Calculated properties

[HSE06 hybrid DFT] O vacancy with added 2 H near the interface of orthorhombic Hf0.5Zr0.5O2(100) on amorphous SiO2, orthorhombic Hf0.5Zr0.5O2 side, distance to interface 1 = 0.7 Å (remark: one site in one model; the passivant doesn't stay bonded at the defect; its depth differs with its charge): net spin moment (charge state +3) = 1 μB, largest Hirshfeld spin of one atom, on Zr (charge state +3) = 0.38 μB
[rev-vdW-DF2] α-Al2O3(0001)-supported Rh_5 cluster (bare support), prior to any reaction with the substrate (remark: the same calculation in r2SCAN+rVV10 missed its lab check; the flat form isn't level): energy of the heaped or upright form less the flat-lying form = 0.23 eV